First-principles data

| formula | space group | case | theory | result |
|---|---|---|---|---|
| NO2F | C2/c | (001) surface | r²SCAN+rVV10 | surface energy γ 0.11 J/m² |
| ErTlSe2 | R-3m, no. 166 | - | PBEsol, with HSE06's band energies | n-type weighted mobility μn(md*/m0)^(3/2) 78 cm²/(V s); μn (∥ c) 22 cm²/(V s) |
| ScY7O12 | C2/c, no. 15 | - | r²SCAN with the gap of HSE06, with independent particles | 193 nm k value of the film 0.23; film n at 193 nm 2.59 |
| ReTl3O6 | P-1, no. 2 | - | r2SCAN | shear modulus 8 GPa; Young's modulus E 21 GPa |